DFT results

We ran LDA (VWN) on RuNiAgAl2 (space group I4mm) (+2.25% biaxial strain in the (001) plane, other dimensions held) and found that its density of states within about 0.2 eV of the Fermi level is 0.411 states/eV per atom.
When HfTeCl₂ (space group R3m) is calculated with RPA@r2SCAN, the formation energy is -1.05 eV/atom.